With DFT-LDA, we obtain for CrMo₂N₄V (P-6m2, no. 187) a N(E) within ~0.2 eV of EF of 0.472 states/eV per atom.
With DFT (PBEsol), we obtain for the (10-10) face of InTi₅ (P-62m, no. 189) (4.4 Å thin film) a N(E) within ~0.2 eV of EF of 2.469 states/eV per atom.
With DFT (PBEsol), we obtain for the (11-20) face of MgPd₄Sn₂Sr (R-3m, no. 166) (11.3 Å thin film) (remark: doubtful) a N(E) within ~0.2 eV of EF of 0.480 states/eV per atom.
Calculations on the (11-20) face of EuPPd (P6₃/mmc, no. 194) (8.2 Å thin film) with HSE06 hybrid DFT (remark: doubtful: the cells may be in different spin or electronic states, so their differences needn't come from the stated change) yield a N(E) within ~0.2 eV of EF of 0.550 states/eV per atom and a near-EF spin polarization of 35.61 %.
Calculations on the (100) face of trinickel aluminide (Pmmn, no. 59) (8.1 Å thin film) with DFT (PBEsol) yield a N(E) within ~0.2 eV of EF of 1.373 states/eV per atom.
Calculations on the (11-20) surface of Ti2AlC (R3m) (4.5 Å film) with r2SCAN+D3(BJ)-ATM yield a N(E) within ~0.2 eV of EF of 0.831 states/eV per atom.
Calculations on the (100) face of CPRu₂Y (Cmcm, no. 63) (5.6 Å thin film) with SOGGA yield a N(E) within ~0.2 eV of EF of 0.724 states/eV per atom.
Calculations on S₂Sc₃ (R-3c, no. 167) with DFT-LDA yield a N(E) within ~0.2 eV of EF of 0.821 states/eV per atom.
Calculations on Sc5Co4Sn (P4/mmm) with r2SCAN meta-GGA (remark: doubtful: it relaxed to a cell whose proportions differ from the given one's by over 8%) yield a N(E) within ~0.2 eV of EF of 0.321 states/eV per atom, a near-EF spin polarization of 28.53 %, a modulus of rigidity (Hill average) of 56.76 GPa, a VRH Young's modulus of 141.4 GPa, a single-crystal elastic constant C11 of 169.7 GPa and a single-crystal elastic constant C12 of 44.58 GPa.
With rMS-RPBEl, we obtain for the (001) face of Cr₅MnTa₆ (Immm, no. 71) (19.4 Å thin film) a N(E) within ~0.2 eV of EF of 0.968 states/eV per atom.
Calculations on the (100) surface of Pu2Pd2In (P4/mbm) (3.7 Å film) with DFT-LDA (remark: not the ground state) yield a N(E) within ~0.2 eV of EF of 4.759 states/eV per atom, a near-EF spin polarization of 87.93 % and a max. atomic spin moment ms of 5.001 μB.
Calculations on NbO₃Sr (I4/mcm, no. 140) with DFT (PBEsol) yield a N(E) within ~0.2 eV of EF of 0.262 states/eV per atom.
Calculations on the (10-10) face of Co₂Fe₂NiPt (P-3m1, no. 164) (14.0 Å thin film) with WC yield a N(E) within ~0.2 eV of EF of 0.780 states/eV per atom, a near-EF spin polarization of -52.44 % and a max. atomic spin moment ms of 2.861 μB.
With r2SCAN+SOC, we obtain for the (100) face of GaPd₂Y (Pnma, no. 62) (10.9 Å thin film) a N(E) within ~0.2 eV of EF of 0.577 states/eV per atom.
Calculations on the (110) face of Ga₅Mg (C2/m, no. 12) (11.0 Å thin film) with HSE06 hybrid DFT (remark: doubtful) yield a N(E) within ~0.2 eV of EF of 0.306 states/eV per atom.
With rev-vdW-DF2, we obtain for Ir₃Nb (P6₃/mmc, no. 194) a N(E) within ~0.2 eV of EF of 0.378 states/eV per atom.
Calculations on the (100) face of Nb₈Ni (I4/mmm, no. 139) (19.1 Å thin film) with BEEF-vdW yield a N(E) within ~0.2 eV of EF of 1.094 states/eV per atom.
With r2SCAN+rVV10, we obtain for the (100) face of CrRu₃ (Imm2, no. 44) (4.0 Å thin film) (remark: doubtful: a missing or small moment may come from starting with too little spin, or none) a N(E) within ~0.2 eV of EF of 1.329 states/eV per atom.
With r2SCAN meta-GGA, we obtain for the (11-20) face of Co₃Cu₃Pt (R3m, no. 160) (3.8 Å thin film) a N(E) within ~0.2 eV of EF of 0.568 states/eV per atom, a near-EF spin polarization of -38.12 % and a max. atomic spin moment ms of 2.164 μB.
With r2SCAN+D3(BJ), we obtain for a sheet of WMo2ReSe8 (Pm) (2 layers) a N(E) within ~0.2 eV of EF of 0.427 states/eV per atom.
Calculations on Pd₂Se₆Te (P-31m, no. 162) with DFT (PBEsol) (remark: doubtful: it relaxed to a cell whose proportions differ from the given one's by over 8%) yield a N(E) within ~0.2 eV of EF of 0.459 states/eV per atom, a modulus of rigidity (Hill average) of 28.63 GPa, a VRH Young's modulus of 76.34 GPa, a single-crystal elastic constant C11 of 127.7 GPa, a single-crystal elastic constant C12 of 52.41 GPa and a single-crystal elastic constant C13 of 65.15 GPa.
Calculations on the (001) face of CoPTi (Pnma, no. 62) (13.5 Å thin film) with HSE06 hybrid DFT yield a N(E) within ~0.2 eV of EF of 0.286 states/eV per atom.
With HSE06 hybrid DFT, we obtain for the (100) face of RuSi₂Ti₂ (P4/mbm, no. 127) (12.3 Å thin film) a N(E) within ~0.2 eV of EF of 0.397 states/eV per atom.
With DFT (PBEsol), we obtain for the (110) surface of Ir3CuAl4 (P4/mmm) (8.4 Å film) (remark: doubtful) a N(E) within ~0.2 eV of EF of 0.377 states/eV per atom.